compound & space group & case & theory & remark & result \\
\hline
LaYSiO₄Te & Pbcm & point defect Hᵢ & the study of a defect (r2SCAN, against HSE06's band edges) & - & E$_{form}$ (mid-gap Fermi level, growth conditions favoring the defect) 1.75 eV \\
Sc$_2$O$_2$S (scandium oxysulfide) & #194 & - & DFT-HSE06 & - & computed minimum direct energy gap 3.78 eV \\
Bi$_3$O$_4$I & #123 & - & r2SCAN+rVV10 & - & G 39 GPa; Young modulus 98 GPa \\
TiAl2Si & I-4m2 & (001) surface & DFT-r2SCAN & - & surface formation energy 1.79 J/m^2 \\
mariinskite (beryllium chromite) & - & - & r2SCAN+U & - & bulk modulus 222 GPa \\
Na$_6$LiAl$_3$Ge$_2$O$_{12}$ & #7 & - & DFT-r2SCAN & - & heat of formation -2.38 eV atom⁻¹ \\
NaTh$_2$Ga$_2$Ge$_2$N$_2$ & #166 & - & r2SCAN+rVV10 & - & mass per unit volume 7.23 g/cm³; energy above the convex hull of competing phases 10 meV per atom; cohesive energy 5.14 eV atom⁻¹; DOS at the Fermi level 0.35 per eV per atom \\
CrRu$_{15}$AlGe$_{15}$ & #146 & - & DFT-r2SCAN & the magnetic order is undecided & site magnetic moment (max.) 2.83 Bohr magnetons; magnetization 0.08 T \\
InSbO4 & P4/m & face: (1 3 1) & DFT-PBEsol & - & area-weighted mean surface energy from the Wulff construction 0.56 J/m^2; fraction of the Wulff shape covered by the predominant {hkl} family 60 %; flatness of the minimum-surface-energy crystal shape 1; elongation of the Wulff shape 2.13; particle sphericity from the Wulff construction 0.84; energy of formation for a particle 5 nanometres in size -1.396 eV atom⁻¹ \\
BaMg9Pt2 & I41/amd & (101) surface & DFT-r2SCAN & on the Mg side of (101), S next to Mg, H to Pt & r2SCAN energy of H$_2$S fragments coadsorbed on neighboring sites -2.08 eV \\
corundum (aluminum oxide) & - & (0001) facet, slab: large & the study of adsorption in HSE06+D4 (starting from r2SCAN's structures) & - & OH adsorption energy (HSE06+D4) 1.31 eV \\
CaPd3O7 & R-3 & - & r2SCAN+rVV10 & - & mass per unit volume 5.53 g/cm³; energy above the convex hull of competing phases 91 meV per atom; cohesive energy 4.24 eV atom⁻¹ \\
NbRu2 & Immm & - & DFT-r2SCAN & - & heat of formation 0.00 eV atom⁻¹ \\
Pb16PdZr3Ti12O48 & P4mm & - & r2SCANh & - & heat of formation -2.46 eV atom⁻¹ \\
Ca$_{12}$Cr$_{11}$TaO$_{48}$ & #21 & - & r2SCANh & the magnetic order is undecided & site magnetic moment (max.) 0.21 Bohr magnetons; magnetization 0.01 T \\
PbZn7Al16O32 & P-43m & - & DFT-r2SCAN & - & heat of formation -2.83 eV atom⁻¹ \\
Mg$_3$ZnO$_4$ & #221 & substitutional F on the O site (FO) & a hydrogen-like model (on r2SCAN's band mass) & a hydrogen-like estimate & HSE06 depth of the F donor level below the CBM 0.03 eV; HSE06-calculated depth ΔE of the deepest defect level from the closer of E$_c$ and E$_v$ 0.03 eV \\
WMoTe$_4$ & #6 & - & vdW-DF-cx & - & V/N 24.9 Å^3/atom \\
I-copper(I) tetrathiomolybdate & #121 & - & DFT-HSE06 & - & computed minimum direct energy gap 2.25 eV; computed band gap with SOC 1.89 eV \\
AlSb$_3$ & #186 & - & r2SCAN+rVV10 & - & bulk modulus 16 GPa \\
RaPtSi & #198 & - & DFT-r2SCAN & - & mass per unit volume 9.60 g/cm³; energy above the convex hull of competing phases -186 meV per atom; cohesive energy 4.89 eV atom⁻¹; DOS at the Fermi level 0.21 per eV per atom \\
Cs2La6Ge5Se7 & P-62m & (0001) surface & DFT-r2SCAN & - & surface formation energy 0.21 J/m^2 \\
Ru$_3$BiSb$_5$ & #7 & - & DFT-HSE06 & - & computed bandgap energy 0.42 eV \\
FeAl$_2$Te$_4$ & #82 & - & DFT-HSE06 & - & computed minimum direct energy gap 2.24 eV; computed band gap with SOC 2.12 eV \\
TiV$_2$C$_2$ & #71 & neutral C vacancy defect ($\mathrm{Va_{C}}$), C-rich growth conditions & DFT-r2SCAN & - & energy of formation 2.60 eV \\
MgHfSe$_3$ & #148 & neutral Se vacancy defect (VSe), Se-rich growth conditions & DFT-r2SCAN & - & energy of formation 4.29 eV \\
CsRu$_4$Al$_2$As$_2$ & #123 & - & DFT-r2SCAN & the magnetic order is undecided & net magnetization 0.10 μ_B/atom \\
Ca2Rh2Al & Immm & neutral Ca vacancy & DFT-r2SCAN & - & ΔM$_{tot}$ per vacancy 0.00 Bohr magnetons \\
Sm$_2$HfN$_3$ (10$\bar{1}$2) & #164 & - & DFT-r2SCAN & - & r²SCAN adsorption energy E$_{ads}$ of molecularly adsorbed NH$_3$ -0.76 eV \\
Zr$_3$In$_2$N$_2$ & #194 & - & DFT-r2SCAN & - & heat of formation -1.15 eV atom⁻¹ \\
Gd$_3$Si$_6$N$_{11}$ & #100 & - & DFT-r2SCAN & - & heat of formation -1.51 eV atom⁻¹ \\
corundum-type Mg$_4$Ta$_2$O$_9$ (0001) & - & - & G0W0 from r2SCAN, with the vacuum from r2SCAN & about 1.7 eV more on a face of like energy & G₀W₀ ionization energy (IE) of the lowest-energy facet 7.16 eV; G0W0 electron affinity of the most stable surface 0.22 eV \\